Computed values

a-Ga2O3, 12 O atoms (those within 4 Å of the defect) at an O vacancy (charge 0; the missing O was bonded to 3 Ga; nearest metals Ga at 1.6 Å, Ga at 1.8 Å, Ga at 2.1 Å, Ga at 3.1 Å and Ga at 3.3 Å) by r²SCAN (remark: not checked against measurements; a learned potential made the glass) => site-averaged initial-state O 1s CLBE shift relative to the same sites without the defect 0.06 eV
amorphous InGaO_x (In/Ga = 1/5), 11 O atoms (those within 4 Å of the defect) at an O vacancy (charge +2; the missing O was bonded to 1 In and 2 Ga; nearest metals In at 1.9 Å, Ga at 2.0 Å, Ga at 2.6 Å, Ga at 2.7 Å and In at 3.3 Å) by r²SCAN (remark: not checked against measurements; a learned potential made the glass; includes a lasting rearrangement of the glass; without the cell's charged background, about 0.2 eV higher per unit of positive charge) => site-averaged initial-state O 1s CLBE shift relative to the same sites without the defect 0.30 eV
amorphous InZnO_x (In/Zn = 1/5), 15 non-hydroxyl O atoms (those within 4 Å of the defect) at an O vacancy holding two H (charge +2; as one H on metal and a hydroxyl; the missing O was bonded to 2 In and 2 Zn; nearest metals Zn at 1.9 Å, Zn at 1.9 Å, In at 2.6 Å, In at 2.9 Å and Zn at 3.3 Å) by r²SCAN (remark: not checked against measurements; a learned potential made the glass; without the cell's charged background, about 0.2 eV higher per unit of positive charge) => site-averaged initial-state O 1s CLBE shift relative to the same sites without the defect 0.04 eV